Relaxed structures from a DFT study of these cases:
- tetrakis(dimethylamido)hafnium adsorbed on a full inhibitor layer of butanoic acid (bound by nPrCOOH → C4H7O2* + ½ H2; 6.1 per nm²) on bare Cu(111)
- the reaction [C4H7O2]* + Hf(NMe2)4 → NMe2* + [C4H7O2]Hf(NMe2)3* (Hf(NMe2)4 = tetrakis(dimethylamido)hafnium) at a full inhibitor layer of butanoic acid (bound by nPrCOOH → C4H7O2* + ½ H2; 6.1 per nm²) on bare Cu(111)
- the reaction Hf(NMe2)4 → C8H23HfN4* + H* (by C-H scission; Hf(NMe2)4 = tetrakis(dimethylamido)hafnium) at a full inhibitor layer of butanoic acid (bound by nPrCOOH → C4H7O2* + ½ H2; 6.1 per nm²) on bare Cu(111)
- the reaction Hf(NMe2)4 → Hf(NMe2)3* + NMe2* (Hf(NMe2)4 = tetrakis(dimethylamido)hafnium) at a full inhibitor layer of butanoic acid (bound by nPrCOOH → C4H7O2* + ½ H2; 6.1 per nm²) on bare Cu(111)
- tetrakis(dimethylamido)hafnium adsorbed on a full inhibitor layer of butanoic acid (bound by nPrCOOH → C4H7O2* + ½ H2; 6.1 per nm²), less one molecule per cell, on bare Cu(111)
- the reaction Hf(NMe2)4 → C8H23HfN4* + H* (by C-H scission; Hf(NMe2)4 = tetrakis(dimethylamido)hafnium) at a full inhibitor layer of butanoic acid (bound by nPrCOOH → C4H7O2* + ½ H2; 6.1 per nm²), less one molecule per cell, on bare Cu(111)
- the reaction [C4H7O2]* + Hf(NMe2)4 → NMe2* + [C4H7O2]Hf(NMe2)3* (Hf(NMe2)4 = tetrakis(dimethylamido)hafnium) at a full inhibitor layer of butanoic acid (bound by nPrCOOH → C4H7O2* + ½ H2; 6.1 per nm²), less one molecule per cell, on bare Cu(111)
- the reaction Hf(NMe2)4 → Hf(NMe2)3* + NMe2* (Hf(NMe2)4 = tetrakis(dimethylamido)hafnium) at a full inhibitor layer of butanoic acid (bound by nPrCOOH → C4H7O2* + ½ H2; 6.1 per nm²), less one molecule per cell, on bare Cu(111)

They can include metastable forms and reference structures, such as a clean host or a free molecule. Learned potentials proposed many of the starting structures, and made any amorphous part.

A slab (C40Cu108H80HfN4O16), relaxed in r2SCAN+rVV10 with the first 54 atoms held:
249
Lattice="13.0813 0 0 -6.5407 11.3288 0 0 0 32.5" pbc="T T F"
Cu 2.907 0 6
Cu 7.267 0 6
Cu 11.628 0 6
Cu 0.727 1.259 6
Cu 5.087 1.259 6
Cu 9.448 1.259 6
Cu -1.454 2.518 6
Cu 2.907 2.518 6
Cu 7.267 2.518 6
Cu 0.727 3.776 6
Cu 5.087 3.776 6
Cu 9.448 3.776 6
Cu -1.454 5.035 6
Cu 2.907 5.035 6
Cu 7.267 5.035 6
Cu -3.634 6.294 6
Cu 0.727 6.294 6
Cu 5.087 6.294 6
Cu -1.454 7.553 6
Cu 2.907 7.553 6
Cu 7.267 7.553 6
Cu -3.634 8.811 6
Cu 0.727 8.811 6
Cu 5.087 8.811 6
Cu -5.814 10.07 6
Cu -1.453 10.07 6
Cu 2.907 10.07 6
Cu 1.454 0 8.056
Cu 5.814 0 8.056
Cu 10.174 0 8.056
Cu -0.727 1.259 8.056
Cu 3.634 1.259 8.056
Cu 7.994 1.259 8.056
Cu 1.454 2.518 8.056
Cu 5.814 2.518 8.056
Cu 10.174 2.518 8.056
Cu -0.727 3.776 8.056
Cu 3.634 3.776 8.056
Cu 7.994 3.776 8.056
Cu -2.907 5.035 8.056
Cu 1.454 5.035 8.056
Cu 5.814 5.035 8.056
Cu -0.727 6.294 8.056
Cu 3.634 6.294 8.056
Cu 7.994 6.294 8.056
Cu -2.907 7.553 8.056
Cu 1.454 7.553 8.056
Cu 5.814 7.553 8.056
Cu -5.087 8.811 8.056
Cu -0.727 8.811 8.056
Cu 3.634 8.811 8.056
Cu -2.907 10.07 8.056
Cu 1.454 10.07 8.056
Cu 5.814 10.07 8.056
Cu -0.008 2.51 10.031
Cu 10.893 1.245 10.067
Cu 2.171 1.27 10.086
Cu 8.696 2.523 10.1
Cu 2.184 3.758 10.128
Cu 10.892 3.753 10.076
Cu -0.014 5.02 10.093
Cu 4.338 4.989 10.131
Cu 8.701 5.035 10.147
Cu -2.196 6.29 10.11
Cu 2.174 6.284 10.142
Cu 6.536 6.259 10.098
Cu -0.007 7.53 10.085
Cu 4.341 7.528 10.112
Cu 8.714 7.544 10.148
Cu -2.21 8.804 10.075
Cu 2.195 8.792 10.115
Cu 6.535 8.803 10.087
Cu -4.385 10.05 10.104
Cu 4.353 10.036 10.106
Cu -0.001 10.061 10.084
Cu -2.171 11.325 10.096
Cu 2.164 11.291 10.113
Cu 6.544 11.314 10.09
Cu 6.526 1.247 10.161
Cu 4.364 2.505 10.178
Cu 6.532 3.752 10.182
Cu 2.875 0.005 12.036
Cu 9.492 1.25 12.051
Cu 0.691 1.272 12.12
Cu 11.65 2.448 12.109
Cu 0.672 3.722 12.081
Cu 9.465 3.75 12.111
Cu -1.489 5.012 12.087
Cu 5.044 6.242 12.068
Cu 0.65 6.269 12.127
Cu 7.24 7.535 12.097
Cu -1.476 7.565 12.088
Cu 0.761 8.776 12.052
Cu 5.105 8.788 12.107
Cu -1.454 10.056 12.065
Cu 5.067 11.325 12.078
Cu 5.069 1.204 12.237
Cu 2.881 2.477 12.191
Cu 7.312 2.454 12.203
Cu 5.09 3.763 12.249
Cu 2.857 5.005 12.183
Cu 7.271 5.045 12.217
Cu -3.644 6.359 12.203
Cu 2.886 7.537 12.212
Cu -3.695 8.87 12.176
Cu 2.947 10.067 12.2
Cu -5.856 10.15 12.173
Cu 0.737 11.253 12.155
H -0.019 2.515 13.102
O 10.594 4.237 13.812
O 6.062 8.046 13.828
O -1.218 8.763 13.784
O 2.744 2.067 14.128
O 7.978 2.061 14.083
O 2.439 4.941 14.103
O 0.42 5.934 14.063
O 0.855 11.221 14.135
O 4.7 0.96 14.202
O 5.287 3.857 14.231
O 7.246 4.955 14.209
O -3.299 6.279 14.232
O 2.874 7.78 14.205
O -3.384 9.161 14.167
O 3.47 9.942 14.151
O 7.015 10.033 14.219
C -2.876 5.167 14.604
C 1.384 5.352 14.643
C 6.726 8.869 14.564
C -2.213 8.981 14.561
C 7.843 0.939 14.662
C 3.668 1.462 14.732
C 3.342 8.826 14.727
C 6.348 4.269 14.773
H 8.131 7.774 15.613
C 7.212 8.315 15.872
H 0.102 8.325 15.962
C -1.906 9.056 16.03
H 9.145 0.154 16.106
C 8.291 0.841 16.104
C -2.746 4.838 16.066
C 1.221 5.083 16.119
H -1.093 7.078 16.117
H 1.485 0.688 16.228
C 3.535 1.325 16.234
H 10.037 3.791 16.181
C 6.578 3.869 16.218
H 0.633 4.158 16.196
H 6.501 7.559 16.207
H 4.471 7.814 16.179
C 3.832 8.702 16.156
H -1.562 10.08 16.207
H 6.119 2.886 16.345
H -1.671 4.866 16.284
H 8.64 1.82 16.44
H 7.653 3.756 16.367
H 3.098 4.11 16.383
H 4.447 9.573 16.398
H 4.013 0.391 16.533
C -0.831 8.076 16.473
H 1.697 2.377 16.6
H 3.139 5.828 16.648
H 0.611 5.877 16.556
H -2.835 8.924 16.59
H 4.139 2.131 16.673
H 8.518 5.756 16.684
H -4.732 9.943 16.658
H 0.429 10.611 16.737
H 6.264 0.874 16.814
C 2.118 1.387 16.781
C 2.544 4.932 16.841
H -1.12 2.166 16.905
H -3.162 6.763 16.913
H 2.071 7.71 16.865
C 7.473 9.358 16.943
C 7.183 0.317 17.012
H 4.976 5.063 17.011
C 9.559 5.737 17.007
H 6.64 10.068 16.963
H 6.56 5.765 17.249
C 2.723 8.525 17.186
H 2.099 9.422 17.218
C 6.008 4.822 17.265
H 10.697 0.331 17.713
C -1.137 2.556 17.919
C -0.655 8.08 17.985
H -0.864 3.589 18.095
C 2.114 1.063 18.27
C 2.358 4.721 18.333
H 0.112 7.368 18.303
H -4.556 8.065 18.334
C 7.659 8.731 18.318
H -0.354 9.068 18.348
H 2.508 0.058 18.45
C 7.541 0.431 18.485
H 1.743 3.836 18.519
H 9.38 4.217 18.541
C 9.667 5.27 18.451
H -1.589 7.815 18.493
H 5.657 11.149 18.511
C 11.279 0.404 18.637
H 3.853 7.289 18.562
H 6.784 8.135 18.597
C 3.291 8.228 18.567
H 1.111 1.114 18.701
H 7.793 1.466 18.735
H 5.478 3.298 18.716
C 6.075 4.214 18.661
H 1.864 11.138 18.74
H 2.746 1.764 18.825
H -2.387 5.356 18.817
H 1.855 5.58 18.789
N 11.595 1.799 18.943
H 7.103 3.95 18.923
H 3.31 4.581 18.851
H 3.981 9.015 18.887
H 6.711 0.126 19.128
H 9.024 5.852 19.116
H -5.273 9.488 19.092
H 2.503 8.145 19.321
H 5.705 4.905 19.422
H 4.152 11.297 19.448
H -0.392 5.606 19.963
H 0.481 4.117 20.335
C -0.17 4.89 20.767
H 8.978 2.938 20.857
H -5.214 11.163 20.945
Hf 11.667 2.314 21.029
H 6.118 10.938 21.049
H 8.112 1.417 21.074
H -2.544 6.052 21.196
N -1.375 4.301 21.321
H 0.423 5.415 21.531
C 0.442 0.047 21.561
C 8.814 2.107 21.559
N 0.264 1.473 21.764
H 2.324 1.94 21.818
N 10.068 1.453 21.893
C -2.25 5.281 21.921
H 9.924 4.806 22.298
H 2.712 10.87 22.26
C 1.41 2.069 22.416
H 8.321 2.524 22.449
H -5.982 10.844 22.516
H 1.253 3.138 22.571
C 9.885 0.301 22.744
H -1.759 5.789 22.762
H 4.307 11.172 22.979
H 1.592 1.611 23.398
H 9.4 0.572 23.692

A slab (C32Cu108H56O16), relaxed in r2SCAN+rVV10 with the first 54 atoms held:
212
Lattice="13.0813 0 0 -6.5407 11.3288 0 0 0 27.5" pbc="T T F"
Cu 2.907 0 6
Cu 7.267 0 6
Cu 11.628 0 6
Cu 0.727 1.259 6
Cu 5.087 1.259 6
Cu 9.448 1.259 6
Cu -1.454 2.518 6
Cu 2.907 2.518 6
Cu 7.267 2.518 6
Cu 0.727 3.776 6
Cu 5.087 3.776 6
Cu 9.448 3.776 6
Cu -1.454 5.035 6
Cu 2.907 5.035 6
Cu 7.267 5.035 6
Cu -3.634 6.294 6
Cu 0.727 6.294 6
Cu 5.087 6.294 6
Cu -1.454 7.553 6
Cu 2.907 7.553 6
Cu 7.267 7.553 6
Cu -3.634 8.811 6
Cu 0.727 8.811 6
Cu 5.087 8.811 6
Cu -5.814 10.07 6
Cu -1.453 10.07 6
Cu 2.907 10.07 6
Cu 1.454 0 8.055
Cu 5.814 0 8.055
Cu 10.174 0 8.055
Cu -0.727 1.259 8.055
Cu 3.634 1.259 8.055
Cu 7.994 1.259 8.055
Cu 1.454 2.518 8.055
Cu 5.814 2.518 8.055
Cu 10.174 2.518 8.055
Cu -0.727 3.776 8.055
Cu 3.634 3.776 8.055
Cu 7.994 3.776 8.055
Cu -2.907 5.035 8.055
Cu 1.454 5.035 8.055
Cu 5.814 5.035 8.055
Cu -0.727 6.294 8.055
Cu 3.634 6.294 8.055
Cu 7.994 6.294 8.055
Cu -2.907 7.553 8.055
Cu 1.454 7.553 8.055
Cu 5.814 7.553 8.055
Cu -5.087 8.811 8.055
Cu -0.727 8.811 8.055
Cu 3.634 8.811 8.055
Cu -2.907 10.07 8.055
Cu 1.454 10.07 8.055
Cu 5.814 10.07 8.055
Cu 10.876 1.239 10.066
Cu 2.178 1.261 10.068
Cu -0.01 2.51 10.053
Cu 8.697 2.522 10.102
Cu 2.196 3.763 10.114
Cu 10.883 3.762 10.064
Cu -0.018 5.033 10.083
Cu 4.336 4.991 10.134
Cu 8.7 5.034 10.146
Cu -2.197 6.287 10.119
Cu 2.178 6.283 10.149
Cu 6.535 6.26 10.099
Cu -0.005 7.53 10.089
Cu 4.344 7.531 10.114
Cu -2.209 8.799 10.074
Cu 2.196 8.791 10.113
Cu 6.537 8.8 10.093
Cu -4.385 10.048 10.106
Cu 4.356 10.04 10.109
Cu 0.001 10.062 10.086
Cu -2.172 11.32 10.097
Cu 2.163 11.294 10.121
Cu 6.54 11.301 10.081
Cu 6.523 1.245 10.159
Cu 4.365 2.5 10.17
Cu 6.531 3.751 10.17
Cu 8.716 7.538 10.152
Cu 2.875 0.002 12.038
Cu 0.681 3.73 12.038
Cu 11.618 0.023 12.085
Cu 0.692 1.272 12.073
Cu 9.483 1.256 12.078
Cu 11.646 2.459 12.066
Cu 9.462 3.755 12.111
Cu -1.465 4.988 12.096
Cu 5.043 6.242 12.071
Cu 0.659 6.267 12.135
Cu 7.242 7.529 12.107
Cu -1.474 7.553 12.092
Cu 0.766 8.777 12.058
Cu 5.109 8.798 12.114
Cu -1.454 10.05 12.063
Cu 5.058 1.203 12.237
Cu 2.85 2.482 12.161
Cu 7.303 2.456 12.19
Cu 5.08 3.753 12.228
Cu 2.858 5.002 12.211
Cu 7.264 5.039 12.205
Cu -3.637 6.346 12.22
Cu 2.89 7.537 12.214
Cu -3.695 8.861 12.168
Cu 2.95 10.071 12.187
Cu -5.858 10.157 12.179
Cu 0.728 11.253 12.162
O 10.631 4.201 13.79
O 6.093 8.056 13.813
O -1.215 8.777 13.759
O 8.042 2.056 14.042
O 2.679 2.043 14.068
O 2.447 4.932 14.14
O 0.434 5.93 14.058
O -3.387 9.133 14.144
O 3.466 9.95 14.115
O 0.83 11.246 14.14
O 4.623 0.923 14.181
O 5.281 3.816 14.189
O 7.224 4.942 14.178
O -3.283 6.225 14.245
O 2.909 7.779 14.193
O 7.041 10.042 14.212
C -2.213 8.982 14.544
C -2.848 5.115 14.608
C 6.746 8.883 14.565
C 7.854 0.954 14.657
C 3.586 1.431 14.697
C 6.328 4.253 14.743
C 1.389 5.355 14.666
C 3.349 8.84 14.713
H 8.111 7.764 15.636
C 7.201 8.328 15.881
H 0.103 8.348 15.955
C -1.909 9.074 16.007
H 9.152 0.221 16.135
H 1.348 0.703 16.114
C 8.282 0.887 16.102
C -2.72 4.751 16.06
C 1.189 5.126 16.144
H -1.094 7.099 16.114
C 3.812 8.759 16.148
C 3.405 1.301 16.19
H 10.016 3.716 16.154
C 6.531 3.893 16.197
H 0.574 4.22 16.232
H 6.471 7.586 16.201
H 4.465 7.884 16.209
H -1.566 10.101 16.173
H -1.644 4.713 16.27
H 8.613 1.875 16.422
H 1.58 2.401 16.422
H 6.033 2.936 16.362
H 7.601 3.753 16.362
H 4.401 9.649 16.381
H 3.848 0.356 16.511
H 0.581 5.943 16.536
C -0.832 8.101 16.463
H 4.018 2.091 16.646
H 3.026 4.112 16.55
H -2.838 8.945 16.567
C 1.966 1.412 16.67
H 3.101 5.842 16.734
H -4.767 9.975 16.662
H 0.422 10.657 16.738
H 8.592 5.701 16.785
H 6.264 0.921 16.852
C 2.472 4.971 16.934
H 4.968 5.181 16.916
H -3.059 6.684 16.918
H 2.076 7.73 16.874
C 7.186 0.358 17.022
C 9.652 5.664 17.039
C 7.474 9.35 16.969
H 6.579 5.834 17.126
H 2.027 9.458 17.132
H 6.618 10.026 17.067
C 5.989 4.918 17.191
C 2.686 8.588 17.162
C -0.668 8.121 17.975
C 1.869 1.157 18.167
H -4.439 8.04 18.248
H 0.085 7.405 18.31
C 7.756 8.676 18.305
H -0.361 9.11 18.327
H 2.24 0.16 18.419
C 2.204 4.842 18.425
C 7.584 0.447 18.488
H 0.839 1.228 18.524
C 9.848 5.199 18.475
H -1.608 7.872 18.477
H 1.53 4.007 18.632
H 9.493 4.173 18.606
C 6.032 4.382 18.615
H 3.848 7.491 18.625
H 6.918 8.04 18.605
C 3.236 8.396 18.568
H 2.469 1.877 18.729
H 5.42 3.481 18.712
H 1.953 11.204 18.688
H 7.777 1.484 18.775
H -2.175 5.215 18.751
H 1.734 5.746 18.819
H 7.053 4.12 18.904
H 3.868 9.239 18.861
H 3.124 4.677 18.989
H 6.798 0.065 19.142
H -5.164 9.407 19.1
H 9.307 5.831 19.182
H 5.664 5.118 19.333
H 2.435 8.307 19.304

A slab (C40Cu108H80HfN4O16, net moment 0.7 μB), relaxed in r2SCAN+rVV10 with the first 54 atoms held:
249
Lattice="13.0813 0 0 -6.5407 11.3288 0 0 0 32.5" pbc="T T F"
Cu 2.907 0 6
Cu 7.267 0 6
Cu 11.628 0 6
Cu 0.727 1.259 6
Cu 5.087 1.259 6
Cu 9.448 1.259 6
Cu -1.454 2.518 6
Cu 2.907 2.518 6
Cu 7.267 2.518 6
Cu 0.727 3.776 6
Cu 5.087 3.776 6
Cu 9.448 3.776 6
Cu -1.454 5.035 6
Cu 2.907 5.035 6
Cu 7.267 5.035 6
Cu -3.634 6.294 6
Cu 0.727 6.294 6
Cu 5.087 6.294 6
Cu -1.454 7.553 6
Cu 2.907 7.553 6
Cu 7.267 7.553 6
Cu -3.634 8.811 6
Cu 0.727 8.811 6
Cu 5.087 8.811 6
Cu -5.814 10.07 6
Cu -1.453 10.07 6
Cu 2.907 10.07 6
Cu 1.454 0 8.056
Cu 5.814 0 8.056
Cu 10.174 0 8.056
Cu -0.727 1.259 8.056
Cu 3.634 1.259 8.056
Cu 7.994 1.259 8.056
Cu 1.454 2.518 8.056
Cu 5.814 2.518 8.056
Cu 10.174 2.518 8.056
Cu -0.727 3.776 8.056
Cu 3.634 3.776 8.056
Cu 7.994 3.776 8.056
Cu -2.907 5.035 8.056
Cu 1.454 5.035 8.056
Cu 5.814 5.035 8.056
Cu -0.727 6.294 8.056
Cu 3.634 6.294 8.056
Cu 7.994 6.294 8.056
Cu -2.907 7.553 8.056
Cu 1.454 7.553 8.056
Cu 5.814 7.553 8.056
Cu -5.087 8.811 8.056
Cu -0.727 8.811 8.056
Cu 3.634 8.811 8.056
Cu -2.907 10.07 8.056
Cu 1.454 10.07 8.056
Cu 5.814 10.07 8.056
Cu -0.009 2.51 10.032
Cu 10.89 1.246 10.07
Cu 2.17 1.269 10.086
Cu 8.696 2.524 10.102
Cu 2.183 3.757 10.127
Cu 10.891 3.754 10.077
Cu -0.015 5.02 10.094
Cu 4.337 4.989 10.131
Cu 8.701 5.035 10.148
Cu -2.196 6.29 10.112
Cu 2.174 6.283 10.142
Cu 6.535 6.259 10.098
Cu -0.009 7.53 10.086
Cu 4.341 7.528 10.112
Cu 8.713 7.543 10.149
Cu -2.21 8.804 10.075
Cu 2.193 8.79 10.113
Cu 6.534 8.802 10.088
Cu 4.354 10.036 10.103
Cu -4.386 10.05 10.103
Cu -0.001 10.062 10.084
Cu -2.171 11.325 10.097
Cu 2.164 11.291 10.113
Cu 6.543 11.314 10.09
Cu 6.526 1.247 10.162
Cu 4.364 2.504 10.177
Cu 6.531 3.752 10.181
Cu 2.874 0.004 12.037
Cu 9.487 1.249 12.056
Cu 0.69 1.272 12.12
Cu 11.649 2.448 12.112
Cu 0.671 3.721 12.084
Cu 9.465 3.748 12.115
Cu -1.489 5.011 12.09
Cu 5.043 6.241 12.069
Cu 0.65 6.269 12.126
Cu 7.239 7.534 12.1
Cu -1.477 7.564 12.091
Cu 0.76 8.776 12.054
Cu 5.104 8.787 12.107
Cu -1.454 10.056 12.066
Cu 5.065 11.325 12.077
Cu 5.069 1.203 12.239
Cu 2.881 2.476 12.188
Cu 7.31 2.456 12.205
Cu 5.087 3.763 12.246
Cu 2.855 5.004 12.183
Cu 7.271 5.044 12.214
Cu -3.644 6.358 12.206
Cu 2.885 7.535 12.211
Cu -3.697 8.869 12.171
Cu 2.945 10.064 12.19
Cu -5.858 10.151 12.171
Cu 0.737 11.255 12.156
H -0.02 2.514 13.102
O 10.596 4.238 13.806
O 6.073 8.044 13.821
O -1.227 8.78 13.777
O 2.744 2.07 14.118
O 7.96 2.076 14.088
O 2.433 4.934 14.098
O 0.419 5.935 14.057
O 3.474 9.934 14.124
O 0.861 11.231 14.132
O 4.695 0.957 14.197
O 5.281 3.865 14.22
O 7.238 4.964 14.197
O -3.295 6.278 14.23
O 2.892 7.769 14.199
O -3.397 9.159 14.156
O 7.012 10.037 14.21
C -2.874 5.165 14.605
C 1.381 5.351 14.64
C 6.724 8.875 14.562
C -2.226 8.987 14.555
C 7.838 0.951 14.666
C 3.664 1.464 14.727
C 3.344 8.825 14.717
C 6.34 4.282 14.764
H 8.113 7.785 15.633
C 7.194 8.331 15.878
H 0.088 8.343 15.954
C -1.926 9.058 16.023
H 9.132 0.162 16.118
C 8.282 0.853 16.108
C -2.748 4.831 16.065
C 1.219 5.089 16.117
H -1.098 7.085 16.109
H 1.475 0.703 16.212
C 3.528 1.332 16.227
H 10.031 3.785 16.177
C 6.565 3.888 16.21
H 0.631 4.165 16.2
H 6.478 7.578 16.209
H 4.464 7.859 16.207
C 3.805 8.732 16.155
H -1.592 10.084 16.207
H 6.093 2.913 16.343
H -1.673 4.847 16.287
H 8.636 1.829 16.444
H 7.639 3.762 16.358
H 3.097 4.119 16.394
H 4.392 9.621 16.4
H 4.006 0.4 16.532
H 0.608 5.886 16.548
C -0.843 8.086 16.465
H 1.692 2.388 16.59
H 3.138 5.84 16.641
H -2.856 8.915 16.579
H 4.131 2.138 16.666
H 8.521 5.759 16.682
H -4.757 9.963 16.668
H 0.38 10.647 16.714
H 6.264 0.928 16.843
C 2.109 1.397 16.77
C 2.542 4.945 16.841
H 2.062 7.696 16.846
H -3.154 6.757 16.914
C 7.449 9.375 16.95
C 7.168 0.338 17.015
H -1.095 2.168 17.032
H 4.984 5.113 17.001
C 9.562 5.733 17.006
H 6.614 10.083 16.972
H 2.02 9.416 17.149
H 6.581 5.786 17.238
C 2.676 8.543 17.16
C 6.011 4.854 17.254
H 10.539 0.419 17.957
C -1.112 2.59 18.033
C -0.666 8.093 17.976
H -0.818 3.621 18.182
C 2.094 1.07 18.258
C 2.353 4.751 18.336
H 0.106 7.388 18.294
H -4.58 8.079 18.338
C 7.634 8.745 18.323
H -0.375 9.083 18.339
H 2.482 0.064 18.439
C 7.541 0.397 18.489
H 1.739 3.868 18.533
H 9.382 4.212 18.542
C 9.664 5.266 18.451
H -1.597 7.819 18.484
H 3.807 7.386 18.601
H 6.759 8.148 18.6
C 3.217 8.307 18.563
H 5.582 11.209 18.552
H 1.088 1.127 18.678
H 5.452 3.342 18.708
C 6.069 4.244 18.65
H 1.832 11.056 18.722
C 11.234 0.473 18.801
H 7.846 1.41 18.767
H 2.726 1.766 18.819
H -2.393 5.353 18.824
H 1.848 5.614 18.78
H 7.092 3.959 18.909
H 3.304 4.62 18.857
H 3.873 9.125 18.874
H 6.699 0.117 19.127
N 11.589 1.86 19.091
H 9.016 5.848 19.111
H -5.3 9.501 19.099
H 2.414 8.223 19.299
H 5.716 4.944 19.412
H 10.745 0.022 19.667
H -0.415 5.71 19.995
H 0.489 4.25 20.408
C -0.183 5.017 20.817
H 8.979 2.92 20.897
H 1.441 0.048 21.02
Hf -1.39 2.417 21.136
H 6.245 11.071 21.12
H 8.19 1.364 21.164
H -2.583 6.137 21.212
N -1.377 4.414 21.379
C 0.55 0.205 21.643
C 8.836 2.117 21.635
H 0.393 5.574 21.571
N 0.305 1.615 21.886
H 2.341 2.184 21.946
N 10.112 1.556 22.043
C -2.274 5.388 21.954
H 9.909 4.901 22.338
C 1.423 2.249 22.55
H 8.288 2.55 22.484
H 2.846 10.961 22.524
H -5.847 10.981 22.583
H 1.212 3.304 22.735
H -1.799 5.927 22.786
C 9.967 0.456 22.966
H 10.946 0.069 23.252
H 1.635 1.774 23.518
H 9.445 0.764 23.884
